Calculated properties

Within MACE-MPA-0 (machine-learned potential), CsK2Cr3Te6 in C2/m is found to have a G_Hill of 19.04 GPa, an E_VRH of 47.54 GPa, a maximum zone-centre phonon frequency ω_max of the modelled cell of 221.3 cm⁻¹, an E_mix (ref. CsCrTe2 and KCrTe2, both R-3m) of 8.340 meV per atom, a polycrystalline Poisson's ratio ν (Hill average) of 0.248 and a v_L (polycrystal) of 3.380 km s⁻¹.